Formula	Symmetry	Theory	Result
Cs3LaHo2Se6	C2/m	r2SCAN+rVV10	a-axis hole effective mass 0.66 m_e; mh* along b 0.66 m_e; hole effective mass perpendicular to the ab plane 4.2 m_e
Li4InRh3O8	R-3m	r2SCAN meta-GGA	electron band mass 1.20 m_e
SrTl2	P63/mmc	r2SCAN meta-GGA	CIELAB lightness 87; redness (a*) -2; CIELAB b* (+ yellow, − blue) 6; chroma C* 7
SrFeF5	C2/c	HSE06 hybrid DFT	calculated smallest valence-to-conduction band separation at the same k-point 4.97 eV
LiPbPuBr6	P-31c	r2SCAN+U	calculated smallest valence-to-conduction band separation at the same k-point 1.96 eV; bandgap calculated with spin–orbit coupling (SOC) 1.76 eV
Zr6RuPd	I4/mmm	r2SCAN meta-GGA	CIELAB lightness 82; redness (a*) 1; CIELAB b* (+ yellow, − blue) 8; chroma C* 8
Y2ScAu	Imm2	r2SCAN meta-GGA	average volume of yttrium atoms by Bader partitioning 21.1 Å³; average volume of scandium atoms by Bader partitioning 19.8 Å³; average volume of gold atoms by Bader partitioning 37.5 Å³
BaMgSb2	I4/mmm	r2SCAN+rVV10	EFG Vzz (Ba) 0.26 ×10²¹ V/m²; ηQ(Ba) 0.00; magnitude of the Ba quadrupole coupling constant 1.46 MHz; position of the highest-frequency peak in the barium NQR spectrum 0.729 MHz; EFG Vzz (Mg) 0.02 ×10²¹ V/m²
MnNpI6	P-31m	r2SCAN+U+rVV10	formation energy per atom -1.00 eV atom⁻¹
C9H8O4	P-1	r2SCAN+rVV10	hole effective mass at 6° from [1−1−1] 7.0 m_e; hole effective mass at 19° from [110] 26 m_e; hole effective mass at 23° from [1−11] 42 m_e
Ba2GaTiS5	Cmc21	r2SCAN+rVV10	magnitude of the Ti quadrupole coupling constant 34.7 MHz; position of the highest-frequency peak in the titanium NQR spectrum 7.39 MHz
ZnCoSi2O6	Pbca	r2SCAN+U	total magnetic moment per atom 0.00 μB/atom
Y8Ge3PS4	R-3m	r2SCAN meta-GGA	absorption cross section per particle volume (C_abs/V) for a small sphere immersed in water, 400 to 700 nm 15 μm²/μm³; absorption cross section per particle volume (C_abs/V) for a small sphere immersed in water, 700 to 1350 nm 6.5 μm²/μm³
YMnCo3B	P6/mmm	r2SCAN meta-GGA	elastic stiffness C11 176 GPa; elastic stiffness C12 142 GPa; elastic stiffness C13 74.2 GPa; elastic stiffness C33 265 GPa; elastic stiffness C44 79.6 GPa
Sr5Ir6O18	Im-3	r2SCAN meta-GGA	CIELAB lightness 48; redness (a*) -6; CIELAB b* (+ yellow, − blue) -11; chroma C* 13
VPd6Zn	P4/mmm	r2SCAN meta-GGA	highest spin moment in any atom-centred sphere 1.28 Bohr magnetons
Sr2PtGe3	Pmm2	r2SCAN meta-GGA	CIELAB lightness 73; redness (a*) 1; CIELAB b* (+ yellow, − blue) -1; chroma C* 2
Y2Ni3PdGe4	P-4m2	r2SCAN meta-GGA	orbital-resolved DOS at EF for Y 4d (eV⁻¹ per Y atom) 0.61; orbital-resolved DOS at EF for Ni 3d (eV⁻¹ per Ni atom) 0.60; orbital-resolved DOS at EF for Pd 4d (eV⁻¹ per Pd atom) 0.40; orbital-resolved DOS at EF for Ge 4s (eV⁻¹ per Ge atom) 0.039; orbital-resolved DOS at EF for Ge 4p (eV⁻¹ per Ge atom) 0.34
Sr2CuGa	P21/m	r2SCAN meta-GGA	hyperbolic window width 0.00 eV; average imaginary part of the interband relative permittivity (800–2500 nm) 30
YGa2Al	Pnma	r2SCAN meta-GGA	orbital-resolved DOS at EF for Y 4d (eV⁻¹ per Y atom) 0.32; orbital-resolved DOS at EF for Ga 4s (eV⁻¹ per Ga atom) 0.021; orbital-resolved DOS at EF for Ga 4p (eV⁻¹ per Ga atom) 0.12; orbital-resolved DOS at EF for Al 3p (eV⁻¹ per Al atom) 0.078
CaCuAuP	P4/nmm	r2SCAN meta-GGA	absorption cross section per particle volume (C_abs/V) for a small sphere immersed in water, 400 to 700 nm 24 μm²/μm³; absorption cross section per particle volume (C_abs/V) for a small sphere immersed in water, 700 to 1350 nm 8.0 μm²/μm³
K3CePa3Se8	R-3m	r2SCAN+rVV10	cell volume per atom 31.4 Å³/atom
Ca2CoTaO6	P21/m	r2SCAN+U shifted to the HSE06 gap	absorption threshold for vertical transitions at α = 1 μm⁻¹ 3.12 eV; calculated absorption onset relative to the band gap 0.03 eV; absorption threshold for vertical transitions at α = 10 μm⁻¹ 3.16 eV; direct absorption coefficient at 589 nm 0.00 per μm; theoretical maximum power conversion efficiency of a 0.5 μm thick solar cell from direct absorption 3.2 %
Sr2PbSnSe4	P2/m	r2SCAN+rVV10	formation energy per atom -1.43 eV atom⁻¹